DFT results

## CrP3O9 in C2/c
r²SCAN+U results
mean Bader basin volume (Cr): 7.5 Å³
mean Bader basin volume (P): 2.8 Å³
mean Bader basin volume (O): 15.6 Å³

## Sn2PdRhBa in #119
DFT-r2SCAN results
mean Bader basin volume (Ba): 27.2 Å³
mean Bader basin volume (Rh): 23.7 Å³
mean Bader basin volume (Pd): 22.9 Å³
mean Bader basin volume (Sn): 25.7 Å³

## Mn2CoZnN in P4/mmm
DFT-r2SCAN results
mean Bader basin volume (Mn): 11.1 Å³
mean Bader basin volume (Co): 11.9 Å³
mean Bader basin volume (Zn): 15.3 Å³
mean Bader basin volume (N): 8.9 Å³

## ZnPtTi in #63
DFT-r2SCAN results
mean Bader basin volume (Ti): 9.8 Å³
mean Bader basin volume (Pt): 23.2 Å³
mean Bader basin volume (Zn): 13.1 Å³

## GaV4N2S in P-6m2
DFT-r2SCAN results
mean Bader basin volume (Ga): 20.0 Å³
mean Bader basin volume (V): 9.2 Å³
mean Bader basin volume (N): 10.4 Å³
mean Bader basin volume (S): 17.5 Å³

## AlCo2FeC in #123
DFT-r2SCAN results
mean Bader basin volume (Fe): 12.1 Å³
mean Bader basin volume (Co): 12.2 Å³
mean Bader basin volume (Al): 7.4 Å³
mean Bader basin volume (C): 7.9 Å³

## VNaBr4 in #2
r²SCAN+U+rVV10 results
mean Bader basin volume (Na): 9.1 Å³
mean Bader basin volume (V): 10.5 Å³
mean Bader basin volume (Br): 36.0 Å³

## BiZnSr2N in #123
DFT-r2SCAN results
mean Bader basin volume (Sr): 19.2 Å³
mean Bader basin volume (Zn): 18.5 Å³
mean Bader basin volume (Bi): 46.4 Å³
mean Bader basin volume (N): 17.7 Å³

## NaIrAs in P4/nmm
DFT-r2SCAN results
mean Bader basin volume (Na): 9.6 Å³
mean Bader basin volume (Ir): 20.1 Å³
mean Bader basin volume (As): 27.5 Å³

## C2HN3PbS in #61
r²SCAN+rVV10 results
mean Bader basin volume (Pb): 24.9 Å³
mean Bader basin volume (C): 8.3 Å³
mean Bader basin volume (N): 14.1 Å³
mean Bader basin volume (H): 5.8 Å³
mean Bader basin volume (S): 27.1 Å³

## C10H18MnN4O10 in C2/m
r²SCAN+U+rVV10 results
mean Bader basin volume (N): 13.5 Å³
mean Bader basin volume (H): 2.8 Å³
mean Bader basin volume (Mn): 10.3 Å³
mean Bader basin volume (C): 9.0 Å³
mean Bader basin volume (O): 17.1 Å³

## Al3PtMg3Si2 in #189
DFT-r2SCAN results
mean Bader basin volume (Mg): 6.1 Å³
mean Bader basin volume (Pt): 39.1 Å³
mean Bader basin volume (Al): 8.6 Å³
mean Bader basin volume (Si): 35.5 Å³

## Eu2KF8 in #12
DFT-r2SCAN results
mean Bader basin volume (K): 19.1 Å³
mean Bader basin volume (Eu): 13.4 Å³
mean Bader basin volume (F): 14.2 Å³

## Zn8CuPd4 in #25
DFT-r2SCAN results
mean Bader basin volume (Pd): 17.4 Å³
mean Bader basin volume (Cu): 12.7 Å³
mean Bader basin volume (Zn): 12.9 Å³

## NpAuRbTe3 in #63
r²SCAN+rVV10 results
mean Bader basin volume (Rb): 28.1 Å³
mean Bader basin volume (Au): 26.1 Å³
mean Bader basin volume (Np): 21.7 Å³
mean Bader basin volume (Te): 41.0 Å³

## calcium pyroborate in #19
DFT-r2SCAN results
mean Bader basin volume (Ca): 12.0 Å³
mean Bader basin volume (B): 1.6 Å³
mean Bader basin volume (O): 16.2 Å³

## RuLuRa2O6 in #225
DFT-r2SCAN results
mean Bader basin volume (Ra): 24.3 Å³
mean Bader basin volume (Lu): 11.5 Å³
mean Bader basin volume (Ru): 9.8 Å³
mean Bader basin volume (O): 12.8 Å³

## ScPmS3 in #62
DFT-r2SCAN results
mean Bader basin volume (Pm): 18.3 Å³
mean Bader basin volume (Sc): 9.9 Å³
mean Bader basin volume (S): 27.4 Å³

## ordered BaMg0.8Zn0.2 in #123
DFT-r2SCAN results
mean Bader basin volume (Ba): 35.6 Å³
mean Bader basin volume (Mg): 45.9 Å³
mean Bader basin volume (Zn): 40.6 Å³

## SrCu3O4 in Pm-3n
r²SCAN+U results
mean Bader basin volume (Sr): 13.4 Å³
mean Bader basin volume (Cu): 10.9 Å³
mean Bader basin volume (O): 11.4 Å³

## Ga2CuSr3 in #62
DFT-r2SCAN results
mean Bader basin volume (Sr): 23.9 Å³
mean Bader basin volume (Cu): 25.6 Å³
mean Bader basin volume (Ga): 42.9 Å³

## C12H10CuN6O3 in P-1
r²SCAN+rVV10 results
mean Bader basin volume (Cu): 10.6 Å³
mean Bader basin volume (C): 9.3 Å³
mean Bader basin volume (O): 16.5 Å³
mean Bader basin volume (N): 13.3 Å³
mean Bader basin volume (H): 5.0 Å³

## LaPbRbBr6 in #163
r²SCAN+rVV10 results
mean Bader basin volume (Rb): 29.7 Å³
mean Bader basin volume (Pb): 25.3 Å³
mean Bader basin volume (La): 21.9 Å³
mean Bader basin volume (Br): 44.9 Å³

## CrCuNaTe3 in #11
r²SCAN+rVV10 results
mean Bader basin volume (Na): 10.2 Å³
mean Bader basin volume (Cu): 14.3 Å³
mean Bader basin volume (Cr): 12.0 Å³
mean Bader basin volume (Te): 38.0 Å³

## AuRu2La3 in #123
DFT-r2SCAN results
mean Bader basin volume (La): 21.3 Å³
mean Bader basin volume (Ru): 25.2 Å³
mean Bader basin volume (Au): 28.6 Å³

## Rh2LaBa3O9 in #164
DFT-r2SCAN results
mean Bader basin volume (Ba): 22.6 Å³
mean Bader basin volume (La): 16.8 Å³
mean Bader basin volume (Rh): 10.4 Å³
mean Bader basin volume (O): 12.7 Å³

## TcRbO2F4 in #113
r²SCAN+rVV10 results
mean Bader basin volume (Rb): 26.6 Å³
mean Bader basin volume (Tc): 8.4 Å³
mean Bader basin volume (O): 18.2 Å³
mean Bader basin volume (F): 16.5 Å³

## CoMgB in #129
DFT-r2SCAN results
mean Bader basin volume (Mg): 6.1 Å³
mean Bader basin volume (Co): 11.9 Å³
mean Bader basin volume (B): 16.6 Å³

## Mo2MnFe3 in P63/mmc
DFT-r2SCAN results
mean Bader basin volume (Mo): 15.7 Å³
mean Bader basin volume (Mn): 11.3 Å³
mean Bader basin volume (Fe): 11.8 Å³

## EuRbBr3 in #140
r²SCAN+rVV10 results
mean Bader basin volume (Rb): 32.3 Å³
mean Bader basin volume (Eu): 20.6 Å³
mean Bader basin volume (Br): 44.3 Å³

## Zn2Cu2Y in #129
DFT-r2SCAN results
mean Bader basin volume (Y): 15.9 Å³
mean Bader basin volume (Cu): 17.0 Å³
mean Bader basin volume (Zn): 16.6 Å³

## PdGe14Si17 in Pm
DFT-r2SCAN results
mean Bader basin volume (Pd): 24.3 Å³
mean Bader basin volume (Ge): 22.6 Å³
mean Bader basin volume (Si): 19.7 Å³